First-principles data

When monoclinic Pt<sub>2</sub>BaSb<sub>2</sub> [#12] is calculated with r2SCAN meta-GGA, the reflectance at 450 nm is 38 %, the reflectance at 550 nm is 44 %, the reflectance at 633 nm is 49 % and the reflectance at 650 nm is 50 %.
We ran r2SCAN meta-GGA on trigonal Cu<sub>2</sub>Pd<sub>6</sub>Mg [#164] and found that its reflectance at 450 nm is 55 %, its reflectance at 550 nm is 60 %, its reflectance at 633 nm is 65 % and its reflectance at 650 nm is 65 %.
We ran r2SCAN meta-GGA on orthorhombic AlMg<sub>6</sub>Ca [#38] and found that its reflectance at 450 nm is 81 %, its reflectance at 550 nm is 85 %, its reflectance at 633 nm is 85 % and its reflectance at 650 nm is 85 %.
We ran r2SCAN meta-GGA on Mg5CuZn4 [P4/mmm] and found that its reflectance at 450 nm is 82 %, its reflectance at 550 nm is 83 %, its reflectance at 633 nm is 90 % and its reflectance at 650 nm is 90 %.
We ran r2SCAN meta-GGA on Y5Rh2Pt2 [Cmce] and found that its reflectance at 450 nm is 50 %, its reflectance at 550 nm is 49 %, its reflectance at 633 nm is 55 % and its reflectance at 650 nm is 56 %.
When MgPt12B4 [Im-3] is calculated with r2SCAN meta-GGA, the reflectance at 450 nm is 45 %, the reflectance at 550 nm is 59 %, the reflectance at 633 nm is 62 % and the reflectance at 650 nm is 63 %.
When orthorhombic Sc<sub>3</sub>Si<sub>5</sub> [#43] is calculated with r2SCAN meta-GGA, the reflectance at 450 nm is 53 %, the reflectance at 550 nm is 54 %, the reflectance at 633 nm is 54 % and the reflectance at 650 nm is 55 %.
When ScMgAu4Al2 [R-3m] is calculated with r2SCAN meta-GGA, the reflectance at 450 nm is 61 %, the reflectance at 550 nm is 64 %, the reflectance at 633 nm is 69 % and the reflectance at 650 nm is 70 %.
We ran r2SCAN meta-GGA on monoclinic Zn<sub>2</sub>Pd<sub>8</sub>Ta [#12] and found that its reflectance at 450 nm is 62 %, its reflectance at 550 nm is 60 %, its reflectance at 633 nm is 60 % and its reflectance at 650 nm is 60 %.
When orthorhombic Zn<sub>2</sub>MoHf<sub>2</sub> [#65] is calculated with r2SCAN meta-GGA, the reflectance at 450 nm is 46 %, the reflectance at 550 nm is 43 %, the reflectance at 633 nm is 42 % and the reflectance at 650 nm is 44 %.
We ran r2SCAN meta-GGA on orthorhombic Zn<sub>5</sub>AuBa<sub>2</sub> [#63] and found that its reflectance at 450 nm is 55 %, its reflectance at 550 nm is 66 %, its reflectance at 633 nm is 71 % and its reflectance at 650 nm is 71 %.
When monoclinic Y<sub>6</sub>SbAs<sub>2</sub>P<sub>3</sub> [#12] is calculated with r2SCAN meta-GGA, the reflectance at 450 nm is 34 %, the reflectance at 550 nm is 35 %, the reflectance at 633 nm is 36 % and the reflectance at 650 nm is 37 %.
We ran r2SCAN meta-GGA on Sc4BBi2 [I4/mmm] and found that its reflectance at 450 nm is 42 %, its reflectance at 550 nm is 39 %, its reflectance at 633 nm is 42 % and its reflectance at 650 nm is 43 %.
We ran r2SCAN meta-GGA on orthorhombic Ag<sub>2</sub>CaSr [#38] and found that its reflectance at 450 nm is 63 %, its reflectance at 550 nm is 65 %, its reflectance at 633 nm is 69 % and its reflectance at 650 nm is 69 %.
When orthorhombic BiSc<sub>4</sub>S<sub>2</sub> [#63] is calculated with r2SCAN meta-GGA, the reflectance at 450 nm is 32 %, the reflectance at 550 nm is 41 %, the reflectance at 633 nm is 48 % and the reflectance at 650 nm is 48 %.
We ran r2SCAN meta-GGA on hexagonal Lu<sub>5</sub>Ge<sub>3</sub> [#193] and found that its reflectance at 450 nm is 47 %, its reflectance at 550 nm is 49 %, its reflectance at 633 nm is 49 % and its reflectance at 650 nm is 49 %.